AuScS2 (R-3m) | r2SCAN | absolute value of eQV_zz/h at the sulfur nucleus: 12.0 MHz | highest NQR transition frequency for S: 5.99 MHz
Ba2TbReO6 (Fm-3m) | r2SCAN | absolute value of eQV_zz/h at the oxygen nucleus: 1.23 MHz | highest NQR transition frequency for O: 0.369 MHz
SrLa2Au2 (P4/mbm) | r2SCAN | absolute value of eQV_zz/h at the lanthanum nucleus: 32.6 MHz | highest NQR transition frequency for La: 6.75 MHz
Sr2Rh4GeBi3 (P-4m2) | r2SCAN | absolute value of eQV_zz/h at the germanium nucleus: 36.0 MHz | highest NQR transition frequency for Ge: 6.01 MHz
Ca3Mn(SO4)2(OH)6·3H2O (P63/mmc) | r2SCAN+U | absolute value of eQV_zz/h at the manganese nucleus: 1.27 MHz | highest NQR transition frequency for Mn: 0.380 MHz | principal EFG component Vzz at the S site: 0.025 ×10²¹ V/m² | EFG asymmetry parameter η at the S site: 0.00 | absolute value of eQV_zz/h at the sulfur nucleus: 0.042 MHz | highest NQR transition frequency for S: 0.021 MHz
Rb2SrThSe4 (P2/m) | r2SCAN+rVV10 | absolute value of eQV_zz/h at the thorium nucleus: 1290 MHz | highest NQR transition frequency for Th: 344 MHz
Zr2Mo3Ir (P63/mmc) | r2SCAN | absolute value of eQV_zz/h at the molybdenum nucleus: 4.06 MHz | highest NQR transition frequency for Mo: 1.22 MHz
Na2Cu2Si4O11 (P-1) | r2SCAN+U | absolute value of eQV_zz/h at the copper nucleus: 81.0 MHz | highest NQR transition frequency for Cu: 40.9 MHz
Y4ZnSb (F-43m) | r2SCAN | absolute value of eQV_zz/h at the antimony nucleus: 163 MHz | highest NQR transition frequency for Sb: 48.8 MHz
K2CaMgF6 (P4/mmm) | r2SCAN | absolute value of eQV_zz/h at the calcium nucleus: 2.03 MHz | highest NQR transition frequency for Ca: 0.435 MHz | principal EFG component Vzz at the Mg site: 1.81 ×10²¹ V/m² | EFG asymmetry parameter η at the Mg site: 0.00 | absolute value of eQV_zz/h at the magnesium nucleus: 8.71 MHz | highest NQR transition frequency for Mg: 2.61 MHz
CaPdSn3 (I4mm) | r2SCAN | absolute value of eQV_zz/h at the palladium nucleus: 51.5 MHz | highest NQR transition frequency for Pd: 15.5 MHz
BaInAlF6 (P3m1) | r2SCAN | absolute value of eQV_zz/h at the indium nucleus: 17.6 MHz | highest NQR transition frequency for In: 2.93 MHz | principal EFG component Vzz at the Al site: 0.40 ×10²¹ V/m² | EFG asymmetry parameter η at the Al site: 0.00 | absolute value of eQV_zz/h at the aluminum nucleus: 1.43 MHz | highest NQR transition frequency for Al: 0.429 MHz